First-principles data

Within GGA-PBEsol, a neutral W monovacancy (V_W) (next to 6 Se) in trigonal W₂SSe₃ (P3m1, #156) (24-atom host supercell) (remark: doubtful: the moment doesn't fit the electron count, so bands are partly filled on this k-mesh) is found to have a total spin moment ms of the cell of 0.750 Bohr magnetons and a largest single-site spin moment (m_max) of 0.086 Bohr magnetons.